Computed values

formula & symmetry & case & theory & remark & work function [eV] \\
\hline
(11-20)-oriented Zr$_{3}$N$_{2}$ surface & R3m, No. 160 & 6.4 Å film & HISS & - & 3.37 \\
V2Fe3Al & P4/mmm & (110) surface, 8.0 Å film & DFT-r2SCAN & doubtful & 4.67 \\
(11-20)-oriented CaNiSi$_{2}$ surface & P6$_{3}$/mmc, No. 194 & 5.8 Å film & HISS & - & 3.88 \\
(100)-oriented NbIr surface & Pmma, No. 51 & 6.8 Å film & DFT-PBEsol & - & 4.68 \\
(100)-oriented SnGeTe$_{2}$ surface & Fdd2, No. 43 & 6.5 Å film & DFT-PBEsol & doubtful & 4.53 \\
MgSc2Au2 & P4/mbm & (100) surface, 15.3 Å film & BLYP & - & 2.64 \\
(10-10)-oriented MgYPd surface & P-62m, No. 189 & 12.8 Å film & r²SCAN+D3(BJ)-ATM & - & 3.09 \\
(100)-oriented Ga$_{4}$NAs$_{2}$Sb surface & I-42m, No. 121 & 13.8 Å film & DFT-r2SCAN & - & 4.90 \\
(11-20)-oriented MgGa surface & P-6m2, No. 187 & 9.5 Å film & rev-vdW-DF2 & - & 3.45 \\
NbNiB2 & Pnma & (001) surface, 8.1 Å film & DFT-PBEsol & - & 4.84 \\
(001)-oriented YCoGe$_{2}$ surface & Cmcm, No. 63 & 8.2 Å film & DFT-HSE06 & - & 4.40 \\
Hägg carbide (Fe$_{5}$C$_{2}$) & - & (001)-oriented surface, 9.7 Å film & DFT-HSE06 & doubtful & 4.17 \\
(100)-oriented MnAg$_{3}$S$_{4}$ surface & I-42m, No. 121 & 8.4 Å film & DFT-HSE06 & - & 6.06 \\
(11-20)-oriented Zr$_{4}$GaPN$_{2}$ surface & P-6m2, No. 187 & 8.3 Å film & DFT-HSE06 & - & 3.03 \\
(100)-oriented VPd$_{5}$ surface & Cmmm, No. 65 & 3.8 Å film & DFT-PBEsol & - & 4.92 \\
Pt2Sn3 & R-3c & (10-11) surface, 11.1 Å film & r²SCAN+SOC & - & 4.44 \\
(100)-oriented MnPd$_{2}$Ga surface & I4/mmm, No. 139 & 4.0 Å film & DFT-r2SCAN & - & 4.29 \\
(110)-oriented Zr$_{2}$Co$_{2}$Sn surface & Cmmm, No. 65 & 3.7 Å film & DFT-HSE06 & - & 3.39 \\
La2PdAl6 & - & (10-10) film, about 10 Å thick (on the ordered crystal's own axes), with Zn for the outermost Al & DFT-r2SCAN & - & 2.92 \\
SrAgAl2Si & Imm2 & (100) surface, 8.4 Å film & DFT (LDA) & - & 3.88 \\
(001)-oriented TiNb$_{2}$Mo$_{6}$ surface & P-1, No. 2 & 15.1 Å film & HISS & - & 3.98 \\
Mg$_{2}$Zn$_{3}$Al$_{2}$ & - & (010)-oriented film, about 10 Å thick (on the ordered crystal's own axes) & DFT-HSE06 & - & 4.18 \\
(10-10)-oriented Co$_{2}$NiGa$_{3}$ surface & P-3m1, No. 164 & 7.0 Å film & DFT-r2SCAN & doubtful & 4.62 \\
(001)-oriented osmium disilicide surface & Cmce, No. 64 & 10.3 Å film & HISS & - & 4.94 \\